potassium lanthanum titanium oxide (KLaTi2O6) (No. 123), Hf_La defect, 1 out of 4; SevenNet-l3i5 (machine-learned potential) (remark: doubtful: the cell's symmetry or starting geometry may have kept it from a lower structure); substitution energy 2.43 eV
I1 Te1, Cl_I defect (2-fold site) in a sheet, 1 out of 16; PBEsol+D3; calculated widest gap near the Fermi level 0.652 eV; calculated gap between filled and empty levels 0.652 eV
cadmium zinc sulfide (CdZnS2) (No. 156), (11-20) slab, t_film = 5.9 Å; PBEsol; ionization energy 6.11 eV
C1 N3 Zr4 (No. 166), S_N defect (site 1 of 2), x_S = 16.7%; PBE; density of states within about 0.4 eV of the Fermi level 0.330 states/eV per atom
C2 Ge1 Pb3 (No. 156), B_C defect (site 2 of 2), x_B = 12.5%; PBE; lattice constant a 3.970 Å; lattice constant c 10.38 Å; mean distance from the doped site to its 4 nearest neighbours 2.386 Å; change in volume per atom -0.197 %
rock-salt TaC, neutral V_C defect, 32-site supercell, μ_Ta at the Ta-rich limit; r²SCAN; formation energy -0.62 eV
Hf1 Se2 Sn1 Te2 (No. 6), 2D form, 1-layer slab; PBE+D3(BJ); formation energy -0.52 eV/atom
strontium gallium hydride (SrGa2H2) (No. 164), neutral V_Ga defect, relative to the pure elements, supercell of 40 atoms; MACE-MPA-0 (machine-learned potential); formation energy 1.79 eV
Ti2C (Fd-3m), B substituting for C, 25% B; PBE; density of states within about 0.4 eV of the Fermi level 0.618 states/eV per atom
TiO2(B) (No. 12), (001) slab, t_film = 6.3 Å; PBE; surface energy 0.38 J/m2; vs experimental value: TiO2 (rutile, P42/mnm): mean surface energy 2.2 J/m² (calorimetry)
S1 Sn1 Te1 (No. 156); vdW-DF-cx; volume 26.9 Å³/atom
B1 In1 P2 (No. 160), neutral H_i defect, calculated in a cell of 28 atoms; PBEsol; density of states within about 0.4 eV of the Fermi level 0.152 states/eV per atom